Simulation summary

With r2SCAN, we obtain for a Ga atom (bonded to 4 O; 2.86 Å from the defect) at an O vacancy holding two H (charge +2; as one H on metal and a hydroxyl; the missing O was bonded to 2 Ga and 1 Zn; nearest metals Ga at 1.8 Å, Zn at 2.2 Å, Ga at 2.9 Å, Zn at 3.1 Å and Ga at 3.2 Å) in amorphous Ga-Zn-O with Ga:Zn = 1:1 (remark: not checked against measurements; a learned potential made the glass; without the cell's charged background, about 0.2 eV higher per unit of positive charge; with the core hole its sign may differ) an initial-state Ga 1s binding-energy shift (relative to its element's mean in the defect-free film) of 0.31 eV and an initial-state Ga 1s binding-energy shift (relative to the same atom without the defect) of 0.17 eV.
Calculations on a Ga atom (bonded to 4 O; 3.86 Å from the defect) at an O vacancy with one H 3.2 Å away (charge -1; as H on metal; the missing O was bonded to 3 Ga; the metals nearest to the vacant site are Ga at 1.6 Å, In at 1.8 Å, Ga at 2.1 Å, Ga at 3.1 Å and Ga at 3.4 Å) in amorphous In-Ga-O with In:Ga = 1:5 with r2SCAN (remark: not checked against measurements; a learned potential made the glass; metals trap two of the electrons, and in HSE06 such forms are almost never as stable as charge +1; without the cell's charged background, about 0.2 eV higher per unit of positive charge; with the core hole its sign may differ) yield an initial-state Ga 1s binding-energy shift (relative to its element's mean in the defect-free film) of 0.35 eV and an initial-state Ga 1s binding-energy shift (relative to the same atom without the defect) of 0.10 eV.
Calculations on a Ga atom (bonded to 5 O; 3.58 Å from the defect) at an O vacancy with one H 2.9 Å away (charge -1; as H on metal; the missing O was bonded to 3 Ga; the metals nearest to the vacant site are Ga at 1.3 Å, Ga at 1.6 Å, Ga at 2.6 Å, Ga at 3.5 Å and Ga at 3.5 Å) in Ga2O3 in the amorphous state with r2SCAN (remark: not checked against measurements; a learned potential made the glass; metals trap two of the electrons; without the cell's charged background, about 0.2 eV higher per unit of positive charge; with the core hole its sign may differ) yield an initial-state Ga 1s binding-energy shift (relative to its element's mean in the defect-free film) of -0.24 eV and an initial-state Ga 1s binding-energy shift (relative to the same atom without the defect) of -0.04 eV.
With r2SCAN, we obtain for a Ga atom (neighbours O at 1.81, 1.83, 1.87 and 1.88 Å; nearest metal In at 2.93 Å; 3.88 Å from the defect) at interstitial H (charge +1; as a hydroxyl; nearest metals Ga at 2.3 Å, Ga at 2.6 Å, In at 2.6 Å, In at 3.0 Å and Ga at 3.0 Å) in amorphous multicomponent oxide with In, Ga and Zn cations in a mole ratio of 2:3:1 (remark: not checked against measurements; a learned potential made the glass; without the cell's charged background, about 0.2 eV higher per unit of positive charge; with the core hole its sign may differ) an initial-state Ga 1s binding-energy shift (relative to its element's mean in the defect-free film) of -0.01 eV and an initial-state Ga 1s binding-energy shift (relative to the same atom without the defect) of 0.41 eV.
With r2SCAN, we obtain for a Ga atom (bonded to 4 O; 3.72 Å from the defect) at an O vacancy holding one H (charge +1; as H on metal; the missing O was bonded to 1 In, 1 Ga and 1 Zn; nearest metals Ga at 1.9 Å, In at 2.2 Å, Zn at 2.2 Å, Ga at 3.4 Å and Ga at 3.6 Å) in amorphous multicomponent oxide with In, Ga and Zn cations in a mole ratio of 1:4:1 (remark: not checked against measurements; a learned potential made the glass; without the cell's charged background, about 0.2 eV higher per unit of positive charge; with the core hole its sign may differ) an initial-state Ga 1s binding-energy shift (relative to its element's mean in the defect-free film) of 0.14 eV and an initial-state Ga 1s binding-energy shift (relative to the same atom without the defect) of 0.17 eV.
Calculations on a Ga atom (bonded to 4 O; 3.58 Å from the defect) at interstitial H (charge +1; as a hydroxyl; nearest metals Zn at 2.4 Å, Zn at 2.4 Å, Zn at 2.6 Å, Ga at 2.8 Å and Zn at 2.8 Å) in amorphous multicomponent oxide with In, Ga and Zn cations in a mole ratio of 1:3:6 with r2SCAN (remark: not checked against measurements; a learned potential made the glass; includes a lasting rearrangement of the glass; without the cell's charged background, about 0.2 eV higher per unit of positive charge; with the core hole its sign may differ) yield an initial-state Ga 1s binding-energy shift (relative to its element's mean in the defect-free film) of 0.17 eV and an initial-state Ga 1s binding-energy shift (relative to the same atom without the defect) of 0.16 eV.
With r2SCAN, we obtain for a Ga atom (with a share of the trapped electrons; neighbours O at 1.88, 1.91 and 1.96 Å; nearest metal Zn at 2.36 Å; 3.47 Å from the defect) at interstitial H (charge -1; as a hydroxyl; nearest metals Zn at 2.2 Å, Ga at 2.6 Å, Ga at 2.7 Å, Ga at 2.8 Å and Ga at 2.9 Å) in amorphous Ga-Zn-O with Ga:Zn = 5:1 (remark: not checked against measurements; a learned potential made the glass; metals trap two of the electrons; includes a lasting rearrangement of the glass; without the cell's charged background, about 0.2 eV higher per unit of positive charge; with the core hole its sign may differ) an initial-state Ga 1s binding-energy shift (relative to its element's mean in the defect-free film) of -0.22 eV and an initial-state Ga 1s binding-energy shift (relative to the same atom without the defect) of -0.44 eV.
Calculations on a Ga atom (bonded to 4 O; to 5 O without the defect; 2.41 Å from the defect) at an O vacancy (charge +2; the missing O was bonded to 2 In and 2 Ga; nearest metals Ga at 2.3 Å, In at 2.3 Å, Ga at 2.4 Å, In at 2.6 Å and Ga at 3.4 Å) in amorphous In-Ga-O with In:Ga = 3:1 with r2SCAN (remark: not checked against measurements; a learned potential made the glass; includes a lasting rearrangement of the glass; without the cell's charged background, about 0.2 eV higher per unit of positive charge; with the core hole its sign may differ) yield an initial-state Ga 1s binding-energy shift (relative to its element's mean in the defect-free film) of 0.53 eV and an initial-state Ga 1s binding-energy shift (relative to the same atom without the defect) of 0.27 eV.
With r2SCAN, we obtain for a Ga atom (bonded to 4 O; 2.43 Å from the defect) at interstitial H (charge -1; as a hydroxyl; nearest metals Zn at 2.4 Å, Ga at 2.4 Å, Ga at 2.4 Å, Zn at 2.5 Å and Ga at 2.6 Å) in amorphous Ga-Zn-O with Ga:Zn = 2:1 (remark: not checked against measurements; a learned potential made the glass; metals trap two of the electrons; includes a lasting rearrangement of the glass; without the cell's charged background, about 0.2 eV higher per unit of positive charge; with the core hole its sign may differ) an initial-state Ga 1s binding-energy shift (relative to its element's mean in the defect-free film) of 0.01 eV and an initial-state Ga 1s binding-energy shift (relative to the same atom without the defect) of 0.12 eV.
With r2SCAN, we obtain for a Ga atom (bonded to 4 O; 3.90 Å from the defect) at interstitial H (charge +1; as a hydroxyl; nearest metals Ga at 2.5 Å, Ga at 2.5 Å, Ga at 3.3 Å, Zn at 3.4 Å and Ga at 3.5 Å) in amorphous multicomponent oxide with In, Ga and Zn cations in a mole ratio of 1:3:2 (remark: not checked against measurements; a learned potential made the glass; without the cell's charged background, about 0.2 eV higher per unit of positive charge; with the core hole its sign may differ) an initial-state Ga 1s binding-energy shift (relative to its element's mean in the defect-free film) of 0.42 eV and an initial-state Ga 1s binding-energy shift (relative to the same atom without the defect) of -0.16 eV.
Calculations on a Ga atom (bonded to 4 O; 3.76 Å from the defect) at interstitial H (charge -1; as a hydroxyl; nearest metals Zn at 2.4 Å, Zn at 2.5 Å, Zn at 2.5 Å, Ga at 2.5 Å and Zn at 2.9 Å) in amorphous multicomponent oxide with In, Ga and Zn cations in a mole ratio of 1:1:2 with r2SCAN (remark: not checked against measurements; a learned potential made the glass; it may ionize in a larger cell; metals trap two of the electrons, and in HSE06 such forms are almost never as stable as charge +1; without the cell's charged background, about 0.2 eV higher per unit of positive charge; with the core hole its sign may differ) yield an initial-state Ga 1s binding-energy shift (relative to its element's mean in the defect-free film) of 0.35 eV and an initial-state Ga 1s binding-energy shift (relative to the same atom without the defect) of 0.06 eV.
Calculations on a Ga atom (bonded to 5 O; 3.36 Å from the defect) (the higher in shift of 2 such) at an O vacancy holding one H (charge -1; as H on metal; the missing O was bonded to 2 In and 2 Ga; nearest metals In at 1.8 Å, Ga at 2.0 Å, In at 2.1 Å, Ga at 2.5 Å and Ga at 3.7 Å) in amorphous In-Ga-O with In:Ga = 1:2 with r2SCAN (remark: not checked against measurements; a learned potential made the glass; metals trap two of the electrons, and in HSE06 such forms are almost never as stable as charge +1; without the cell's charged background, about 0.2 eV higher per unit of positive charge; with the core hole its sign may differ) yield an initial-state Ga 1s binding-energy shift (relative to its element's mean in the defect-free film) of -0.31 eV and an initial-state Ga 1s binding-energy shift (relative to the same atom without the defect) of 0.07 eV.
Calculations on a Ga atom (with a share of the trapped electrons; neighbours O at 1.84, 1.91 and 1.94 Å; nearest metal Ga at 2.47 Å; 2.56 Å from the defect) at interstitial H (charge -1; as a hydroxyl; nearest metals Zn at 2.4 Å, Zn at 2.5 Å, Ga at 2.6 Å, Zn at 2.7 Å and Ga at 3.2 Å) in amorphous Ga-Zn-O with Ga:Zn = 1:2 with r2SCAN (remark: not checked against measurements; a learned potential made the glass; the structure isn't a minimum in HSE06; metals trap two of the electrons, and in HSE06 such forms are almost never as stable as charge +1; includes a lasting rearrangement of the glass; without the cell's charged background, about 0.2 eV higher per unit of positive charge; with the core hole its sign may differ) yield an initial-state Ga 1s binding-energy shift (relative to its element's mean in the defect-free film) of 0.36 eV and an initial-state Ga 1s binding-energy shift (relative to the same atom without the defect) of 1.03 eV.
Calculations on a Ga atom (bonded to 4 O; 3.73 Å from the defect) at an O vacancy (charge +2; the missing O was bonded to 2 In and 1 Ga; nearest metals In at 2.0 Å, Ga at 2.1 Å, In at 2.7 Å, Zn at 3.1 Å and Ga at 3.1 Å) in amorphous In-Ga-Zn oxide (In:Ga:Zn = 4:1:1) with r2SCAN (remark: not checked against measurements; a learned potential made the glass; without the cell's charged background, about 0.2 eV higher per unit of positive charge; with the core hole its sign may differ) yield an initial-state Ga 1s binding-energy shift (relative to its element's mean in the defect-free film) of 0.03 eV and an initial-state Ga 1s binding-energy shift (relative to the same atom without the defect) of -0.14 eV.
Calculations on a Ga atom (neighbours O at 1.81, 1.82 and 1.82 Å; H at 1.74 Å; nearest metal Ga at 3.03 Å; 1.74 Å from the defect) at an O vacancy holding one H (charge +1; as H on metal; the missing O was bonded to 2 Ga and 1 Zn; nearest metals Ga at 1.9 Å, Ga at 2.0 Å, Zn at 2.6 Å, Zn at 3.0 Å and Zn at 3.4 Å) in amorphous Ga-Zn oxide (Ga:Zn = 1:5) with r2SCAN (remark: not checked against measurements; a learned potential made the glass; without the cell's charged background, about 0.2 eV higher per unit of positive charge; with the core hole its sign may differ) yield an initial-state Ga 1s binding-energy shift (relative to its element's mean in the defect-free film) of 0.57 eV and an initial-state Ga 1s binding-energy shift (relative to the same atom without the defect) of 0.77 eV.
Calculations on a Ga atom (bonded to 4 O; 3.22 Å from the defect) at interstitial H (charge +1; as a hydroxyl; nearest metals Ga at 2.4 Å, In at 2.5 Å, In at 2.8 Å, In at 2.9 Å and In at 3.0 Å) in amorphous In-Ga-Zn oxide (In:Ga:Zn = 3:2:1) with r2SCAN (remark: not checked against measurements; a learned potential made the glass; without the cell's charged background, about 0.2 eV higher per unit of positive charge; with the core hole its sign may differ) yield an initial-state Ga 1s binding-energy shift (relative to its element's mean in the defect-free film) of 0.32 eV and an initial-state Ga 1s binding-energy shift (relative to the same atom without the defect) of -0.01 eV.
With r2SCAN, we obtain for a Ga atom (bonded to 5 O; 2.92 Å from the defect) at interstitial H (charge -1; as H on metal; nearest metals In at 1.8 Å, Ga at 2.9 Å, Ga at 3.0 Å, Ga at 3.2 Å and Ga at 3.3 Å) in amorphous In-Ga oxide (In:Ga = 1:1) (remark: not checked against measurements; a learned potential made the glass; usually not the lowest form at this charge; without the cell's charged background, about 0.2 eV higher per unit of positive charge; with the core hole its sign may differ) an initial-state Ga 1s binding-energy shift (relative to its element's mean in the defect-free film) of -0.36 eV and an initial-state Ga 1s binding-energy shift (relative to the same atom without the defect) of -0.15 eV.
Calculations on a Ga atom (bonded to 6 O; 3.56 Å from the defect) at an O vacancy holding one H (charge -1; as H on metal; the missing O was bonded to 2 In and 2 Ga; nearest metals In at 1.6 Å, In at 2.0 Å, Ga at 2.2 Å, Ga at 3.0 Å and Ga at 3.3 Å) in amorphous In-Ga-O with In:Ga = 2:1 with r2SCAN (remark: not checked against measurements; a learned potential made the glass; it may ionize in a larger cell; metals trap two of the electrons, and in HSE06 such forms are almost never as stable as charge +1; includes a lasting rearrangement of the glass; without the cell's charged background, about 0.2 eV higher per unit of positive charge; with the core hole its sign may differ) yield an initial-state Ga 1s binding-energy shift (relative to its element's mean in the defect-free film) of 0.01 eV and an initial-state Ga 1s binding-energy shift (relative to the same atom without the defect) of -0.10 eV.
With r2SCAN, we obtain for a Ga atom (bonded to 4 O; 2.46 Å from the defect) at interstitial H (charge -1; as a hydroxyl; nearest metals Ga at 2.5 Å, In at 2.7 Å, In at 3.0 Å, Ga at 3.1 Å and Zn at 3.1 Å) in amorphous multicomponent oxide with In, Ga and Zn cations in a mole ratio of 1:2:1 (remark: not checked against measurements; a learned potential made the glass; it may ionize in a larger cell; metals trap two of the electrons, and in HSE06 such forms are almost never as stable as charge +1; without the cell's charged background, about 0.2 eV higher per unit of positive charge; with the core hole its sign may differ) an initial-state Ga 1s binding-energy shift (relative to its element's mean in the defect-free film) of 0.27 eV and an initial-state Ga 1s binding-energy shift (relative to the same atom without the defect) of 0.53 eV.
Calculations on a Ga atom (bonded to 4 O; 3.27 Å from the defect) at interstitial H (charge -1; as H on metal; nearest metals Zn at 1.6 Å, Ga at 1.7 Å, Zn at 3.0 Å, Ga at 3.2 Å and In at 3.3 Å) in a-InGaZnO4 model prepared by cooling at 3 K/ps with r2SCAN (remark: not checked against measurements; a learned potential made the glass; usually not the lowest form at this charge; without the cell's charged background, about 0.2 eV higher per unit of positive charge; with the core hole its sign may differ) yield an initial-state Ga 1s binding-energy shift (relative to its element's mean in the defect-free film) of 0.06 eV and an initial-state Ga 1s binding-energy shift (relative to the same atom without the defect) of 0.32 eV.